First-principles data

Formula	Space group	Method	Calculated energy band gap [eV]
Sr2CaAsPO8	R3m	HSE06	6.44